Simulation summary

compound; space group; case; functional; remark; e²qQ/h (⁹¹Zr) [MHz]; Voronoi spin population of the atom [electrons]
monoclinic ZrO2; -; substitutional C impurity at the O site (C_O), charge -1, spin 1/2, on the O site with 4 Zr at a mean 2.21 Å, about C1 symmetry, nucleus: Zr with 6 O at 2.05 to 2.31 Å and 1 C at 2.28 Å, 2.28 Å from the atom with the most spin; PBEsol on HSE06 geometries; this charge is never the stable one; -21.8; 0.083
monoclinic ZrHfO4; No. 7; substitutional C impurity at the O site next to an O vacancy (C_O–V_O), polar orthorhombic phase, Hf and Zr in alternate (001) planes, charge +1, spin 1/2, on the O site with 2 Hf and 2 Zr at a mean 2.19 Å and the O site with 2 Hf and 2 Zr at a mean 2.19 Å, about C1 symmetry, nucleus: Zr with 6 O at 2.06 to 2.28 Å and 1 C at 2.32 Å, 2.32 Å from the atom with the most spin; r²SCAN on HSE06 geometries; this charge is never the stable one; -14.4; 0.050